Calculated properties

When a Cr dopant on a Si site (Cr_{Si}) in HP3-silicon(IV) sulfide (1 in 8) is calculated with HSE06, the substitutional energy is 2.6 eV.
We ran HSE06 on N substituting for O (site 4 of 8) in HfTiGe2O8 (Cm) (1 in 24) and found that its substitutional energy is 4.7 eV.
We ran r2SCAN+rVV10 on a W dopant on an Ag site (W_{Ag}) in AgAlO2 (silver aluminium oxide) (P63/mmc) (1 in 8) and found that its substitutional energy is 3.0 eV.
When a Cd dopant on an In site (Cd_{In}) in In1 Pt1 Rh2 (P4/mmm) (1 in 8) is calculated with MACE-MPA-0 (machine-learned potential), the substitutional energy is 1.0 eV.